{"compound": "a-In–Ga–Zn–O with cation ratio In:Ga:Zn = 2:1:2", "system": "Zn atom (bonded to 5 O; 2.83 Å from the defect) at interstitial H (charge -1; as a hydroxyl; nearest metals In at 2.6 Å, In at 2.6 Å, Zn at 2.8 Å, In at 2.9 Å and Zn at 3.1 Å)", "method": "r²SCAN", "remark": "such values missed their lab check; a learned potential made the glass; it may ionize in a larger cell; metals trap two of the electrons, and in HSE06 such forms are almost never as stable as charge +1", "⁶⁷Zn quadrupolar coupling constant C_Q [MHz]": 13.5, "asymmetry parameter η of the electric field gradient tensor": 0.61}
{"compound": "Al(acac)Cl2 adsorbed on Al-terminated NiAl(100)", "system": "acac: acetylacetonate", "method": "detailed balance with unit sticking on r2SCAN+rVV10//rev-vdW-DF2", "remark": "the same calculation in rev-vdW-DF2 missed its lab check on binding energies; an adsorbate has partly split", "log10 k_des(200 °C) in s⁻¹": -21.2, "log10 k_des(300 °C) in s⁻¹": -14.1, "log10 k_des(400 °C) in s⁻¹": -9.1}